Calculated properties

Within transition-state theory on optB88-vdW//r²SCAN+rVV10 (no better than guessing on published processes), the initial uptake of MoF6 with no inhibitor on bare Mo(110) versus GaN(0001), with OH on three in four of the top Ga atoms and H2O on the rest (precursor at 10 Pa) (remark: r2SCAN+rVV10 missed its lab check on sticking probabilities; first steps on ideal surfaces, not a film's selectivity; the slab has a lower form; this approach missed its lab check on selectivity; uptake on GaN may be too high; uptake on Mo(110) may be too high) is found to have a log10 of the uptake rate on Mo(110) over that on GaN (250 °C) of 0.0, a log10 of the uptake rate on Mo(110) over that on GaN (400 °C) of 0.0 and a log10 of the uptake rate on Mo(110) over that on GaN (550 °C) of 0.1.